Calculated properties

crystal & symmetry & system & functional & remark & surface formation energy [J/m²] \\
\hline
intermetallic Zr$_4$AuAg & P4/mmm & (101) facet, 12.5 Å film & optB86b-vdW & doubtful: it includes the strain energy of another functional's geometry & 1.98 \\
intermetallic Hf$_2$Ni$_2$Au & P4/mbm & (100) facet, 6.9 Å film & DFT-r2SCAN & - & 2.20 \\
Ag2SbTe2Se & Cmc21 & (110) surface, 12.4 Å film & MACE-MPA-0 (machine-learned potential) & - & 0.14 \\
cesium beryllium bromide (CsBeBr$_3$) & Cmc2$_1$ & (010) facet, 21.4 Å film & DFT-r2SCAN & - & 0.09 \\
Ta2MoO6 & P42/mnm & (001) surface, 4.3 Å film & HSE12s+SOC & - & 2.34 \\
magnesium germanide (Mg$_3$Ge$_2$) & P4$_3$2$_1$2 & (100) facet, 8.0 Å film & DFT (LDA) & doubtful: it includes the strain energy of another functional's geometry & 0.75 \\
Mg2HfGa5 & I4/mmm & (100) surface, 6.0 Å film & DFT-HSE06 & doubtful: it includes the strain energy of another functional's geometry & 1.01 \\
intermetallic Mn$_2$CoZn & P4mm & (110) facet, 8.0 Å film & HISS & doubtful: it includes the strain energy of another functional's geometry & 0.65 \\